DFT results

Crystal & Case & Method & Remark & Initial-state Bader charge of Ir (no core hole) [e] & Final-state Bader charge of Ir, including the core-hole charge [e] \\
\hline
clean Ir(111) surface & surface Ir atom (bonded to 9 Ir, and to Ga of the adsorbate; level with the adsorbate-free surface's top heavy atom; one of 3 alike) beside reacted GaEt3 (split into C2H5Ga (on Ir) and 2 × C2H5 (on Ir)), θ = 0.98 nm⁻² & r²SCAN on r²SCAN+rVV10 geometries & other products may be lower & -0.21 & -0.35 \\